tetragonal ZrVPt₆ (#123); r2SCAN; bulk modulus 243 GPa
rhombohedral BaPdCu₂Ga₄ (#166); r2SCAN; bulk modulus 73 GPa